Computed values

* HfZr2Au in P4/mmm: r²SCAN frequency of the lowest Γ-point optical mode (negative values denote imaginary frequencies) 71.90 cm^-1
* CsSbSTe in R3m: HSE frequency of the lowest Γ-point optical mode (negative values denote imaginary frequencies) -26.08 cm^-1
* La6MnZnN2 in I4/mmm, +2.4% biaxial strain in the (110) plane: MACE-MPA-0 (machine-learned potential) frequency of the lowest Γ-point optical mode (negative values denote imaginary frequencies) 38.66 cm^-1
* Mg2Cd2HgTe5 in Imm2: MACE-MPA-0 (machine-learned potential) frequency of the lowest Γ-point optical mode (negative values denote imaginary frequencies) 24.90 cm^-1
* KMg4Sb3 in R-3m, +2% biaxial strain in the (0001) plane: GGA-PBEsol frequency of the lowest Γ-point optical mode (negative values denote imaginary frequencies) 48.30 cm^-1
* MgCd3SeTe3 in R3m: GGA-PBEsol frequency of the lowest Γ-point optical mode (negative values denote imaginary frequencies) 23.73 cm^-1
* KO4Cl in I-42m: r²SCAN frequency of the lowest Γ-point optical mode (negative values denote imaginary frequencies) 55.59 cm^-1
* BaSnV2O8 in P-3m1: PBEsol+U frequency of the lowest Γ-point optical mode (negative values denote imaginary frequencies) -45.22 cm^-1, mean clamped-ion dielectric constant 3.635, static refractive index n(0) averaged over directions 1.907, refractive index difference ne − no -0.057
* Zr2ReRh in P4/mmm, on the lattice of Zr2FeRh: MACE-MPA-0 (machine-learned potential) frequency of the lowest Γ-point optical mode (negative values denote imaginary frequencies) 121.8 cm^-1
* γ-Ge3N4 in Fd-3m, +2% uniaxial strain along [001], other dimensions held: GGA-PBEsol frequency of the lowest Γ-point optical mode (negative values denote imaginary frequencies) 141.7 cm^-1
* V2In in I4/mmm, -3% biaxial strain in the (001) plane, other dimensions held: GGA-PBEsol frequency of the lowest Γ-point optical mode (negative values denote imaginary frequencies) 178.9 cm^-1
* AgAlGeO4 in I-4: r²SCAN frequency of the lowest Γ-point optical mode (negative values denote imaginary frequencies) 71.82 cm^-1, mean clamped-ion dielectric constant 3.044, static refractive index n(0) averaged over directions 1.745, refractive index difference ne − no -0.001